With first-order quasi-harmonic phonons in HSE06 (with r²SCAN's k-mesh correction), we obtain for Mg23 Sr6 (#225) a fraction of the positive contribution to thermal expansion canceled by modes with negative Grüneisen parameters at 300 K (HSE06) of 0.00 %.
Calculations on CuZn2AlTe4 (I-42m) with first-order quasi-harmonic phonons in HSE06 (with r²SCAN's k-mesh correction) yield a fraction of the positive contribution to thermal expansion canceled by modes with negative Grüneisen parameters at 300 K (HSE06) of 10 %.